Calculated properties

compound  theory  remark  highest-frequency Γ mode without LO–TO splitting [cm^-1]
L21 GaNi2Ti  PBEsol  without LO-TO splitting  256